DFT results

formula; symmetry; theory; result
MoCuSi2; Immm; r²SCAN; "maximum magnetic moment on an individual atom 0.31 μB; saturation magnetization 0.00 T; magnitude of the spin polarisation P at the Fermi energy 0.00 %; energetic preference for ferromagnetism over the lowest-lying alternative ordering -47 meV per magnetic atom"
Mg3VN2Se2; Pc; r2SCAN+rVV10; "maximum magnetic moment on an individual atom 0.84 μB; saturation magnetization 0.00 T; energetic preference for ferromagnetism over the lowest-lying alternative ordering -18 meV per magnetic atom"